Computed values

* V<sub>2</sub>CSn MAX phase: DFT (PBEsol) DOS near E<sub>F</sub> (about ±0.2 eV) 0.743 states/eV per atom, polycrystalline shear modulus in the Voigt-Reuss-Hill approximation 79.15 GPa, E<sub>VRH</sub> 200.6 GPa, elastic modulus C<sub>11</sub> 221.9 GPa, elastic modulus C<sub>12</sub> 56.12 GPa, elastic modulus C<sub>13</sub> 128.1 GPa
* ScAl<sub>2</sub> (space group P6<sub>3</sub>/mmc), (10-10) face, 9.2 Å slab: optB88-vdW DOS near E<sub>F</sub> (about ±0.2 eV) 0.810 states/eV per atom
* Co2Cu2Al (space group I4/mmm), (001) surface, 14.2 Å film: BEEF-vdW DOS near E<sub>F</sub> (about ±0.2 eV) 1.050 states/eV per atom, spin polarization near the Fermi level -66.94 %, largest local magnetic moment (spin contribution) 0.827 μB
* CoGa2 (space group Cmcm), (001) surface, 22.4 Å film: hybrid DFT (HSE06) DOS near E<sub>F</sub> (about ±0.2 eV) 0.256 states/eV per atom
* LaNiRuGe<sub>2</sub> (space group I-4m2): DFT-LDA DOS near E<sub>F</sub> (about ±0.2 eV) 0.617 states/eV per atom
* CuTiGe (space group P6<sub>3</sub>mc), (11-20) face, 4.1 Å slab: DFT (r2SCAN) DOS near E<sub>F</sub> (about ±0.2 eV) 0.884 states/eV per atom
* Sr<sub>2</sub>NiCu, slab model of the (10-10) surface, around 7 Å in thickness, indices relative to the ordered structure's axes, outermost Cu exchanged for Ag: DFT-LDA (remark: doubtful) DOS near E<sub>F</sub> (about ±0.2 eV) 0.734 states/eV per atom
* IrCo<sub>2</sub>Pt (space group R-3m), (11-20) face, 13.2 Å slab: DFT (r2SCAN) DOS near E<sub>F</sub> (about ±0.2 eV) 0.788 states/eV per atom, spin polarization near the Fermi level -49.15 %, largest local magnetic moment (spin contribution) 2.203 μB
* NbCrP (space group P-62m): DFT (r2SCAN) DOS near E<sub>F</sub> (about ±0.2 eV) 0.720 states/eV per atom, largest local magnetic moment (spin contribution) 0.000 μB
* ZrIr<sub>2</sub>Si, slab model of the (001) surface, around 10 Å in thickness, indices relative to the ordered structure's axes, outermost Ir exchanged for Co: DFT (PBEsol) DOS near E<sub>F</sub> (about ±0.2 eV) 0.724 states/eV per atom, spin polarization near the Fermi level -17.87 %, largest local magnetic moment (spin contribution) 0.709 μB
* TiF (space group R-3m), sheet, 4 layers: DFT-LDA DOS near E<sub>F</sub> (about ±0.2 eV) 0.340 states/eV per atom
* YMnNiGe2 (space group I-4m2), (100) surface, 4.0 Å film: DFT (r2SCAN) DOS near E<sub>F</sub> (about ±0.2 eV) 0.395 states/eV per atom, spin polarization near the Fermi level 50.50 %, largest local magnetic moment (spin contribution) 4.111 μB
* Ti<sub>2</sub>As (space group I4/mmm), (001) face, 21.1 Å slab: DFT (PBEsol) DOS near E<sub>F</sub> (about ±0.2 eV) 0.914 states/eV per atom
* YTi<sub>2</sub>Ir<sub>2</sub> (space group I4/mmm), (100) face, 8.4 Å slab: DFT (PBEsol) DOS near E<sub>F</sub> (about ±0.2 eV) 1.282 states/eV per atom
* La<sub>3</sub>Al<sub>2</sub>Sn<sub>2</sub> (space group Immm), (100) face, 4.4 Å slab: HSEsol DOS near E<sub>F</sub> (about ±0.2 eV) 0.957 states/eV per atom
* Mg<sub>2</sub>YAu (space group Cmcm): optB86b-vdW DOS near E<sub>F</sub> (about ±0.2 eV) 0.636 states/eV per atom
* HoNiGe<sub>2</sub> (space group Cmcm): DFT (r2SCAN) DOS near E<sub>F</sub> (about ±0.2 eV) 0.845 states/eV per atom, spin polarization near the Fermi level -56.68 %, largest local magnetic moment (spin contribution) 3.804 μB
* MoCo<sub>2</sub>Ni (space group I-4m2), (100) face, 3.5 Å slab: SCAN+rVV10 (remark: doubtful) DOS near E<sub>F</sub> (about ±0.2 eV) 0.848 states/eV per atom, spin polarization near the Fermi level -19.67 %, largest local magnetic moment (spin contribution) 1.818 μB
* Pd3Au3Cu2 (space group Immm), (100) surface, 3.9 Å film: vdW-DF3-opt2 DOS near E<sub>F</sub> (about ±0.2 eV) 0.630 states/eV per atom
* TaFePt<sub>2</sub> (space group I4/mmm): DFT (r2SCAN) DOS near E<sub>F</sub> (about ±0.2 eV) 0.446 states/eV per atom, Fermi velocity averaged over the Fermi surface 4.454 10⁵ m/s, spin polarization near the Fermi level -47.58 %, largest local magnetic moment (spin contribution) 2.863 μB
* Sc<sub>2</sub>AsSe (space group R-3m), (11-20) face, 3.8 Å slab: DFT (r2SCAN) DOS near E<sub>F</sub> (about ±0.2 eV) 0.719 states/eV per atom
* ScRu<sub>2</sub>Bi (space group Fm-3m): DFT-LDA DOS near E<sub>F</sub> (about ±0.2 eV) 0.170 states/eV per atom
* La<sub>5</sub>As<sub>4</sub>S (space group I4/mmm), (110) face, 12.1 Å slab: vdW-DF-cx DOS near E<sub>F</sub> (about ±0.2 eV) 0.242 states/eV per atom
* AlGeTe<sub>3</sub> (space group Cmc2<sub>1</sub>): hybrid DFT (HSE06) DOS near E<sub>F</sub> (about ±0.2 eV) 0.346 states/eV per atom
* CaNiGe (space group P4/nmm), (100) surface, 10.3 Å film: DFT-LDA DOS near E<sub>F</sub> (about ±0.2 eV) 0.817 states/eV per atom
* Nb<sub>2</sub>CuC MAX phase, (11-20) face, 4.7 Å slab: DFT (r2SCAN) DOS near E<sub>F</sub> (about ±0.2 eV) 0.750 states/eV per atom
* NiWP<sub>2</sub> (space group P6<sub>3</sub>/mmc), (10-10) face, 14.4 Å slab: DFT (r2SCAN) DOS near E<sub>F</sub> (about ±0.2 eV) 0.418 states/eV per atom
* ScZrRuIr (space group F-43m), (110) face, 6.8 Å slab: r2SCAN+SOC (remark: doubtful) DOS near E<sub>F</sub> (about ±0.2 eV) 0.773 states/eV per atom
* SrLa<sub>2</sub> (space group I4/mmm), (110) face, 10.6 Å slab: DFT (r2SCAN) DOS near E<sub>F</sub> (about ±0.2 eV) 1.504 states/eV per atom
* Ni<sub>4</sub>AgAl<sub>5</sub> (space group P4/mmm), (101) face, 11.3 Å slab: optB86b-vdW DOS near E<sub>F</sub> (about ±0.2 eV) 0.448 states/eV per atom
* VIr2Al8 (space group Immm), (001) surface, 5.5 Å film: DFT (PBEsol) DOS near E<sub>F</sub> (about ±0.2 eV) 0.663 states/eV per atom
* PuNiC<sub>2</sub> (space group Amm2), (010) face, 6.8 Å slab: rVV10 DOS near E<sub>F</sub> (about ±0.2 eV) 1.540 states/eV per atom, spin polarization near the Fermi level 72.57 %, largest local magnetic moment (spin contribution) 4.849 μB